Simulation summary

crystal & space group & system & theory & remark & result \\
\hline
BaIrNiAs$_{2}$ & I$\bar{4}$m2, #119 & - & PBEsol+DMFT & - & largest lasting moment of a d shell in the paramagnet 0.154 μB; largest instantaneous moment of a d shell 1.006 μB; mass enhancement of the quasiparticles 1.175 \\
Au$_{3}$SbSe$_{4}$ & I$\bar{4}$2m, #121 & - & HISS & - & density of states within about 0.2 eV of the Fermi level 0.025 states/eV per atom \\
Ca$_{3}$Hf$_{2}$ZrO$_{9}$ & Cmmm, #65 & - & SevenNet-l3i5 (machine-learned potential) & - & lowest optical phonon at the zone centre (negative if imaginary) -176.8 cm⁻¹ \\
YGe$_{3}$ & Cmcm, #63 & +1% uniaxial strain along [010] & WC & - & calculated band gap 0.00 eV \\
ScHf$_{4}$Ti & Amm2, #38 & -2.4% biaxial strain in the (100) plane & r²SCAN & - & volume 21.0 Å³ per atom \\
NbAuIn$_{2}$ & P4/mmm, #123 & - & OFR2 & - & volume 18.9 Å³ per atom \\
PdAgO$_{2}$ & Pmmm, #47 & +1% biaxial strain in the (001) plane & BEEF-vdW & without LO-TO splitting & highest zone-center phonon 502 cm⁻¹ \\
CsLiCdSe$_{2}$ & I$\bar{4}$m2, #119 & - & PET-OMat-S (machine-learned potential) & - & lowest optical phonon at the zone centre (negative if imaginary) 41.70 cm⁻¹ \\
Ti3Pt & Pm-3n & +2% biaxial strain in the (111) plane, other dimensions held & MS2 & - & density of states within about 0.2 eV of the Fermi level 1.272 states/eV per atom \\
IrNiSi & P4$_{2}$/mmc, #131 & - & r²SCAN & - & lattice constant a 3.801 Å; lattice constant c 5.622 Å; density 11.41 g/cm³; mean distance to the nearest neighbour 2.364 Å \\
BaSrCl4 & R-3m & - & SevenNet-l3i5 (machine-learned potential) & - & shear modulus (Hill average) 9.68 GPa; Young's modulus (Hill average) 26.28 GPa; elastic constant C11 42.04 GPa; elastic constant C12 23.64 GPa; elastic constant C13 25.84 GPa; elastic constant C33 40.70 GPa \\
MgCd$_{2}$ZnSe$_{4}$ & Amm2, #38 & - & SG4 & - & hole mass (harmonic mean over directions) 0.242 m_e \\